KScAg4O4 in I-4m2, 5 GPa
functional: SevenNet-l3i5 (machine-learned potential)
average volume per atom: 15.1 A^3/atom